DFT results

DFT-LDA predicts that a neutral vanadium-site vacancy (v<sub>V</sub>) (next to 8 Ru) in V<sub>5</sub>Ru<sub>6</sub>Si (space group No. 65) (supercell of 36 atoms) has a N(E) within ~0.4 eV of E<sub>F</sub> of 0.983 states/eV per atom.
HISS predicts that trirutile-type Li<sub>2</sub>GeF<sub>6</sub>(100) (9.2 Å thick film) has an E<sub>vac</sub> − E<sub>VBM</sub> of 10.42 eV.
PET-OMat-S (machine-learned potential) gives Fe<sub>6</sub>AlSi<sub>5</sub> (space group No. 71) (remark: without LO-TO splitting) a top zone-centre optical mode of 410 cm-1.
OFR2 gives Zr2O (space group Pnnm) a calculated E<sub>g</sub> of 0.00 eV.
r2SCAN+rVV10 gives Ni replacing Co (Ni<sub>Co</sub>) in ScZrRuCo (space group No. 216) (1-in-8 replacement) a N(E) within ~0.4 eV of E<sub>F</sub> of 0.394 states/eV per atom, a spin polarisation near the Fermi level of 19.56 %, a total spin magnetic moment of the cell of 4.124 μ_B and a largest atomic spin magnetic moment of 1.278 μ_B.
DFT (PBEsol) predicts that LiMgInO<sub>3</sub> (space group No. 44) has an atomic volume of 10.3 A^3/atom.
r2SCAN meta-GGA predicts that Ta<sub>4</sub>Pt (space group No. 87) has an enthalpy of formation of -0.30 eV atom⁻¹.
DFT-LDA gives CaMgAuAl(110) (space group No. 12) (8.1 Å thick film) a WF of 4.06 eV.
MACE-MPA-0 (machine-learned potential) gives Pt replacing Co (Pt<sub>Co</sub>) (next to 4 Mn and 8 Ni) in MnFeCo<sub>2</sub>Ni<sub>4</sub> (space group No. 123) (1-in-8 replacement) an energy of substitution of -0.73 eV.
r2SCAN+D3(BJ) predicts that a neutral C-site vacancy (V<sub>C</sub>) in YC<sub>3</sub>O<sub>6</sub>H<sub>3</sub> (space group No. 160) (supercell of 26 atoms) has a total spin magnetic moment of the cell of 2 μ_B and a largest atomic spin magnetic moment of 1.275 μ_B.
HSE06 hybrid DFT predicts that ordered Ge<sub>0.4</sub>Si<sub>0.6</sub> (space group No. 15) has a calculated E<sub>g</sub> of 1.11 eV.
r2SCAN+D3(BJ) predicts that In substituting for Ti in LiNbO3-type ZnTiO3 (space group R3c) (1 in 14) has an energy of substitution of 6.74 eV.